First-principles data

## Cu2ScGaO4 (P-31m)
WC results
hole mass (harmonic mean over directions): 2.415 m_e